Formula; Symmetry; Case; Functional; Result
NaLi2AgI4; I-4; -; r2SCAN+D3(BJ)-ATM; volume 35.2 Å³/atom
BaY2Se3; P-3m1; C2/m order; DFT (LDA); density of states within about 0.4 eV of the Fermi level 0.451 states/eV per atom